First-principles data

Formula  Symmetry  Case  Theory  Result
Nb₄AsP₃  Pmm2, #25  (001)-plane biaxial strain: -2%  PET-OMat-S (machine-learned potential)  energy relative to the unstrained structure 13.49 meV atom⁻¹; average in-plane normal stress (+ tensile, − compressive) -6.766 GPa
TaWRh₆  P4/mmm, #123  -  r2SCAN  volume 14.3 Å3/atom
Y3In3AlGaN8  Cm  -  r2SCAN+rVV10  calculated energy band gap 1.63 eV
In₆P₃As₂Sb  P4̄m2, #115  external pressure of 8 GPa  PBEsol  volume 24.8 Å3/atom
CaSnS3  R3m  -  PBE  heat of formation -0.78 eV atom⁻¹
BAl₂N₃  P6₃mc, #186  -  r2SCAN  direction-averaged hole mass mh (harmonic mean) 0.828 m_e
cubic double perovskite Sr₂AlSbO₆  -  external pressure of 5 GPa  PBE+D4  volume 11.6 Å3/atom
NaAuRe₂O₈  I4̄, #82  -  revPBE  calculated minimum vertical band gap 1.302 eV